Computed values

HfZrO4 (space group Pc), Ge on Hf's site, net spin 1 μB at charge -1 and 0 μB at charge -2 by HSE06 + one-dimensional multiphonon theory (remark: one charge is never the lowest (negative U); such values missed their lab check badly, and real capture can be far faster) => electron capture cross section by direct multiphonon emission at room temperature for the defect in charge state -1 8.3e-19 cm², electron capture cross section by direct multiphonon emission at 150 K for the defect in charge state -1 1.4e-19 cm², electron capture cross section by direct multiphonon emission at 450 K for the defect in charge state -1 2.4e-18 cm², electron capture coefficient C_n at room temperature by direct multiphonon capture, initial charge state -1 7.2e-12 cm³/s, apparent activation energy for thermally activated electron capture, from σ_n(T) near 300 K, capture at charge -1 0.07 eV
GaN(10-10), with one NH2 on each top Ga and one H on each top N, N atom (in H3N2; bonded to 2 H and N; accepting an H bond from N, donating an H bond to N) of the adsorbed product of the step NH2* + N2H4 → NHNH2* + NH3, coverage 1.01 per nm² by PBEsol ΔSCF on r²SCAN+rVV10 geometries (remark: not checked against measurements; the product may have lower forms) => ΔE_B(N 1s) relative to N coordinated by 2 H and one N in N₂H₄ gas -2.19 eV
amorphous In-Ga-Zn-O (In:Ga:Zn = 3:2:1), In atom (with a share of the trapped electrons; neighbours O at 2.15, 2.24 and 2.32 Å; nearest metal Ga at 2.67 Å; 4.01 Å from the defect) at interstitial H (charge -1; as a hydroxyl; nearest metals Ga at 2.4 Å, In at 2.7 Å, Ga at 2.8 Å, Ga at 3.0 Å and Ga at 3.0 Å) by r2SCAN (remark: a learned potential made the glass; metals trap two of the electrons, and in HSE06 such forms are almost never as stable as charge +1) => gain ΔN_s in sphere-integrated s-state occupation, referenced to the same atom in the defect-free system 0.26
a shorted capacitor of wurtzite Al0.67Sc0.33N (0001) between Mo(110) electrodes, 8 cation planes thick, ordered alloy with zigzag chains of the rarer cation, at -1% biaxial strain, bcc Mo strained to fit the film, abrupt single-domain model, at the interface that the polarization points away from by r²SCAN+rVV10 (remark: not checked against measurements; the electrode is strained by up to 5.3%) => interplanar distance from the film's interfacial cation layer to the nearest electrode plane 2.59 Å, buckling Δz of the first electrode plane 0.32 Å, QTAIM charge per unit area on the closer half of the electrode 3.41 e/nm², mean Bader charge q_Bader of the film's outermost N -2.02 e, greatest out-of-plane protrusion of the film's N atoms past its interfacial cation layer 0.90 Å